Calculated properties

ordered GaSe0.5S0.5, two-dimensional (2D) nanosheet, -2% biaxial strain in its plane | PET-OMat-S (machine-learned potential) | minimum optical phonon frequency ω_min at the Γ point (imaginary modes negative) 62.26 cm-1
t-Te, at 4.5 GPa | PET-OMat-S+D3(BJ) (machine-learned potential) | minimum optical phonon frequency ω_min at the Γ point (imaginary modes negative) 67.35 cm-1
GeSiO4 in C2221 | MACE-MPA-0 (machine-learned potential) | minimum optical phonon frequency ω_min at the Γ point (imaginary modes negative) 48.13 cm-1
monoclinic MgSiO3 in C2/m, No. 12, +2.25% uniaxial strain along [010] | r²SCAN+D3(BJ)-ATM | minimum optical phonon frequency ω_min at the Γ point (imaginary modes negative) 161.6 cm-1
cubic BaB6 in Pm-3m, No. 221, -3.6% biaxial strain in the (110) plane | DFT (PBEsol) | minimum optical phonon frequency ω_min at the Γ point (imaginary modes negative) 177.8 cm-1
Zn2STe in R3m | DFT (PBEsol) | minimum optical phonon frequency ω_min at the Γ point (imaginary modes negative) 46.12 cm-1
rhombohedral ordered GaSb0.2As0.8 in R3m, No. 160 | GFN1-xTB (tight binding) | minimum optical phonon frequency ω_min at the Γ point (imaginary modes negative) 25.88 cm-1
trigonal ordered Ge0.25Si0.75C in P3m1, No. 156, +0.75% biaxial strain in the (0001) plane | DFT (PBEsol) | minimum optical phonon frequency ω_min at the Γ point (imaginary modes negative) 147.2 cm-1 | average high-frequency dielectric constant 7.438